harmonic transition-state theory on r2SCAN+rVV10//rev-vdW-DF2 gives the reaction CH3C(CH)C(CH2)CH3* → CH3C(CH)C(CH)CH3* + H* on Ru(10-11) (remark: the same calculation in rev-vdW-DF2 missed its lab check on barriers) a log10 of the rate constant of the forward reaction in s⁻¹ at 200 °C of 10.4, a log10 of the rate constant of the forward reaction in s⁻¹ at 300 °C of 10.9, a log10 of the rate constant of the forward reaction in s⁻¹ at 400 °C of 11.2 and a log10 of the site-normalized backward rate constant in s⁻¹ at unit coverages, 300 °C of 4.2.
harmonic transition-state theory on RPBE//rev-vdW-DF2 gives the decomposition of chemisorbed or physisorbed AlHCl to surface-bound AlH and Cl on Al/Sc-terminated Al$_{3}$Sc(111) a log10 of the rate constant of the forward reaction in s⁻¹ at 200 °C of 9.2, a log10 of the rate constant of the forward reaction in s⁻¹ at 300 °C of 9.9, a log10 of the rate constant of the forward reaction in s⁻¹ at 400 °C of 10.3 and a log10 of the site-normalized backward rate constant in s⁻¹ at unit coverages, 300 °C of 11.6.
harmonic transition-state theory on rev-vdW-DF2 predicts that *SiCl$_{3}$I → *SiCl$_{3}$ + *I on t-WSi$_{2}$(112) (tetragonal phase, Si-terminated) (remark: this method missed its lab check on barriers) has a log10 of the rate constant of the forward reaction in s⁻¹ at 200 °C of 9.1, a log10 of the rate constant of the forward reaction in s⁻¹ at 300 °C of 9.7, a log10 of the rate constant of the forward reaction in s⁻¹ at 400 °C of 10.1, a log10 of the site-normalized backward rate constant in s⁻¹ at unit coverages, 300 °C of -4.8 and a log10 of the reactive sticking coefficient at 300 °C of -2.8.
harmonic transition-state theory on RPBE//rev-vdW-DF2 predicts that the Langmuir–Hinshelwood step Al(CH$_{3}$CH(CH$_{2}$)CH$_{3}$)2* + Ta(CH$_{3}$)$_{3}$Cl$_{2}$* → Al(CH$_{3}$CH(CH$_{2}$)CH$_{3}$)2Cl* + Ta(CH$_{3}$)$_{3}$Cl* on the Al-terminated Al$_{3}$Ta(110) slab (remark: an adsorbed state has a lower form, perhaps behind a barrier; a lower minimum lies just before the saddle; further bonds break past the saddle) has a log10(k$_{f}$/s⁻¹) at 200 °C, per site at unit coverages of 5.8, a log10(k$_{f}$/s⁻¹) at 300 °C, per site at unit coverages of 6.4 and a log10(k$_{f}$/s⁻¹) at 400 °C, per site at unit coverages of 6.8.
harmonic transition-state theory on RPBE//rev-vdW-DF2 gives the reaction CH2N* → HCN* + H* on Si-terminated C54-TiSi2(111) a log10 of the rate constant of the forward reaction in s⁻¹ at 200 °C of 6.3, a log10 of the rate constant of the forward reaction in s⁻¹ at 300 °C of 7.5, a log10 of the rate constant of the forward reaction in s⁻¹ at 400 °C of 8.3 and a log10 of the site-normalized backward rate constant in s⁻¹ at unit coverages, 300 °C of 9.4.
harmonic transition-state theory on rev-vdW-DF2 gives the reaction Ti(CH3CH(CH3)OH)(CH3CH(CH3)O)3(NH2)* → Ti(CH3CH(CH3)O)3(NH2)* + CH3CH(CH3)OH* on N/Ti-terminated TiN(100) (remark: this method missed its lab check on barriers) a log10 of the rate constant of the forward reaction in s⁻¹ at 200 °C of 6.8, a log10 of the rate constant of the forward reaction in s⁻¹ at 300 °C of 8.0, a log10 of the rate constant of the forward reaction in s⁻¹ at 400 °C of 8.9 and a log10 of the site-normalized backward rate constant in s⁻¹ at unit coverages, 300 °C of 4.5.
harmonic transition-state theory on rev-vdW-DF2 gives the surface reaction WOF$_{4}$(ads) + B(ads) → WOF$_{3}$(ads) + BF(ads) on W(110) (remark: this method missed its lab check on barriers) a log10(k$_{f}$/s⁻¹) at 200 °C, per site at unit coverages of 5.7, a log10(k$_{f}$/s⁻¹) at 300 °C, per site at unit coverages of 7.0, a log10(k$_{f}$/s⁻¹) at 400 °C, per site at unit coverages of 8.0 and a log10 of the site-normalized backward rate constant in s⁻¹ at unit coverages, 300 °C of -3.9.
harmonic transition-state theory on RPBE//rev-vdW-DF2 gives the reaction cyclo[C(CF3)CHC(CF3)OSiO]* → SiOC(CF3)(CHC(CF3)(O))* on Rh(111) a log10 of the rate constant of the forward reaction in s⁻¹ at 200 °C of 6.9, a log10 of the rate constant of the forward reaction in s⁻¹ at 300 °C of 7.9, a log10 of the rate constant of the forward reaction in s⁻¹ at 400 °C of 8.5 and a log10(k_−1/s⁻¹), reverse step, T = 300 °C of 11.4.